- BaMg2Au2 [I4/mmm, #139]: PBEsol basal-plane resistivity scaling figure of merit (ρ0λ) 14.54 10⁻¹⁶ Ω m², ρλ figure of merit for c-axis transport 17.22 10⁻¹⁶ Ω m², Poisson's ratio νH in the Hill approximation 0.349, longitudinal wave velocity of the polycrystalline aggregate 3.092 km s⁻¹, polycrystalline shear wave velocity 1.489 km s⁻¹, elastic Debye temperature θD 171.6 K